Simulation summary

DFT-PBEsol predicts that the (311) surface of L12 Pt3Ag [Pm-3m] (3.6 Å film) has an electron work function of 5.2 eV.